Task: estimate the PBEsol on r2SCAN+rVV10 geometries result for a slab model of the orthorhombic Pbcn Hf₀.₅Zr₀.₅O₂ (111) surface (free-standing, 5 cation layers) (indexing cell: 4.9 × 5.7 × 5.2 Å, cation order: alternating Hf/Zr planes, adsorbates: none) (remark: not checked against measurements; it may have no barrier to the lower form; only metastable).
Answer: surface energy (mean of both faces) 1.30 J/m2, energy relative to the bulk monoclinic (P21/c) phase 538.7 meV per cation and magnitude of the difference between its faces' vacuum levels 0.14 eV